First-principles data

Sr8Mg intermetallic (I4/mmm); r2SCAN; resistivity times mean free path along worst axis: 33.8 ×10⁻¹⁶ Ω m²
Fe2MnGa (Immm); r2SCAN (remark: metallic, and in good metals electrons carry most of the heat); bulk over shear modulus: 2.19; longitudinal sound speed: 5.11 km/s; transverse sound speed: 2.72 km/s; mean sound speed: 3.04 km/s; Debye temperature: 387 K; minimum lattice thermal conductivity: 1.1 W/(m K)
ErAuAl intermetallic (Pnma); r2SCAN; elastic constant (C11): 172 GPa; elastic constant (C12): 68.3 GPa; elastic constant (C13): 70.2 GPa; elastic constant (C22): 178 GPa; elastic constant (C23): 87.0 GPa; elastic constant (C33): 166 GPa
Sr2PtGa3 intermetallic (P-6m2); r2SCAN; shear modulus: 27.0 GPa; Young's modulus: 69.7 GPa; Poisson ratio: 0.29; density: 6.40 g/cm³; hydrostatic bulk modulus: 52.0 GPa; universal anisotropy index: 0.33
potassium lithium plutonium oxide K3LiPu2O9 (P-3m1); r2SCAN+U; mean Bader basin volume (K): 17.7 Å³; mean Bader basin volume (Li): 3.5 Å³; mean Bader basin volume (Pu): 13.0 Å³; mean Bader basin volume (O): 15.0 Å³
strontium platinum tin germanide SrPtSn2Ge (I4mm); r2SCAN; volume: 24 Å³/atom
gold chromium telluride AuCr2Te4 (Fd-3m); r2SCAN+rVV10; field gradient's asymmetry (Te): 0.00
K3La2ThS6 (C2/m); r2SCAN+rVV10; resistivity times mean free path along worst axis: 65.5 ×10⁻¹⁶ Ω m²